Calculated properties

We ran r2SCAN+SOC on Ti substituting for Sc (next to 1 Co, 4 Rh, 6 Sc and 3 Zn) in Sc4Rh2CoZn (R-3m) (1 in 16) and found that its energy of substitution is 0.35 eV.
We ran PET-OMat-S (machine-learned potential) on La substituting for Ca (8-fold site) in Ca4IrO6 (R-3c) (1 in 16) and found that its energy of substitution is -1.90 eV.
When the point defect Cu_Ni in As2CaNi2Y (P6_3/mmc, #194) (1 in 12) is calculated with hybrid DFT (HSE06), the energy of substitution is 0.12 eV.
When a vanadium atom occupying a Cr lattice site in CrNbPt6 (P4/mmm, #123) (1 in 4) is calculated with DFT (PBEsol), the energy of substitution is -0.67 eV.
When Bi substituting for P in K2AuP (Cmcm) (1 in 8) is calculated with DFT (r2SCAN), the energy of substitution is 0.54 eV.
We ran DFT (PBEsol) on the point defect Si_Ge in Ge2Pd3Pt (C2/c, #15) (1 in 8) and found that its energy of substitution is -0.57 eV.
When the point defect Ga_Zn (site 1 of 2) in ordered Cd0.2Zn0.8O (I-4m2, #119) (1 in 20) is calculated with SevenNet-0+D3(BJ) (machine-learned potential), the energy of substitution is -1.09 eV.
When the point defect Se_Si in eulytine (Bi4O12Si3) (1 in 6) is calculated with revTPSS (remark: doubtful: it includes the strain energy of another functional's geometry), the energy of substitution is 7.69 eV.
When the point defect Cl_Se (site 1 of 5) in Hf2Pt3Se5Te5 (Cm, #8) (1 in 10) is calculated with r2SCAN+D3(BJ), the energy of substitution is 0.06 eV.
When the point defect As_Si (site 2 of 4) in HfMo3Si8Ti4 (Pmm2, #25) (1 in 16) is calculated with DFT (PBEsol), the energy of substitution is 0.13 eV.
When the point defect Mg_Zn in AlY2Zn (Fm-3m, #225) (1 in 8) is calculated with PET-OMat-S (machine-learned potential), the energy of substitution is 0.37 eV.
We ran revTPSS on the point defect Cu_Ge in CoGa3Ge2Sc3 (P31m, #157) (1 in 6) (remark: doubtful: it includes the strain energy of another functional's geometry) and found that its energy of substitution is 0.79 eV.
We ran r2SCAN+SOC on the point defect Tl_In in InLa3O (R-3m, #166) (1 in 7) (remark: doubtful: it includes the strain energy of another functional's geometry) and found that its energy of substitution is 0.20 eV.
We ran r2SCAN+D3(BJ) on the point defect Zn_Ga (site 1 of 4) in ordered MgGa4.5Al0.5 (P4/mmm, #123) (1 in 18) (remark: doubtful: it includes the strain energy of another functional's geometry) and found that its energy of substitution is -0.10 eV.
We ran DFT-LDA on the point defect In_Al (site 1 of 4) in Al (P31m, #157) (1 in 54) (remark: doubtful: it includes the strain energy of another functional's geometry) and found that its energy of substitution is 0.70 eV.
We ran MACE-MPA-0 (machine-learned potential) on the point defect Hg_Tl in F3PdTl (Pm-3m, #221) (1 in 8) and found that its energy of substitution is 2.15 eV.
When the point defect Re_V in B2 RuV (Pm-3m, #221) (1 in 16) is calculated with rev-vdW-DF2 (remark: doubtful: it includes the strain energy of another functional's geometry), the energy of substitution is 0.89 eV.
We ran r2SCAN+rVV10 on the point defect Se_Sb in ordered In0.5Al0.5As0.75Sb0.25 (P3m1, #156) (1 in 4) (remark: doubtful) and found that its energy of substitution is -0.25 eV.
When the point defect La_Ba in C14 Laves phase BaMg2 (1 in 12) is calculated with DFT (r2SCAN), the energy of substitution is 0.08 eV.
We ran DFT (r2SCAN) on the point defect Pt_Ti in NiAs-type STi (1 in 18) and found that its energy of substitution is 3.25 eV.
When Ga substituting for Al in Nb3Al2C (P4132) (1 in 8) is calculated with DFT (r2SCAN), the energy of substitution is 0.04 eV.
When S substituting for C (next to 4 Nb and 2 V) in Nb4VC5 (C2/m) (1 in 15) is calculated with optB88-vdW (remark: doubtful: it includes the strain energy of another functional's geometry), the energy of substitution is -0.25 eV.
We ran SevenNet-l3i5 (machine-learned potential) on the point defect P_O in Bi2O6Sr (P-31m, #162) (1 in 18) and found that its energy of substitution is 1.51 eV.
We ran hybrid DFT (HSE06) on the point defect I_Se in Cu2HgS3SeSn (Cm, #8) (1 in 4) (remark: doubtful: it includes the strain energy of another functional's geometry) and found that its energy of substitution is 1.30 eV.